{"compound": "Cr2MnNRu", "space_group": "Amm2", "system": "99Ru Mössbauer spectroscopy", "method": "DFT (r2SCAN)", "isomer shift against Ru metal (Ru) [mm/s]": -0.14, "quadrupole coupling (Ru) [mm/s]": 0.12, "field gradient Vzz (Ru) [×10²¹ V/m²]": 1.55, "field gradient's asymmetry (Ru)": 0.37}